First-principles data

Compound, Space group, Theory, Lowest optical phonon at Γ (negative if imaginary) by a learned potential [cm⁻¹], Highest phonon at Γ without the LO shift by a learned potential [cm⁻¹], Lowest phonon among the waves that double the cell (negative if imaginary) by a learned potential [cm⁻¹], "Most imaginary phonon (negative, or 0 if there is none) by a learned potential [cm⁻¹]", Top of the phonon spectrum by a learned potential [cm⁻¹], Mean phonon frequency by a learned potential [cm⁻¹]
LiRu2Si, Fm-3m, "a learned potential, harmonic, on a structure that the potential relaxed and DFT didn't", 185, 516, 84, 0, 519, 277
Hf6Al7, #166, "a learned potential, harmonic, on a structure that the potential relaxed and DFT didn't", 83, 448, 49, 0, 449, 200
Ti5ON4, #87, "a learned potential, harmonic, on a structure that the potential relaxed and DFT didn't", 205, 619, 167, 0, 631, 391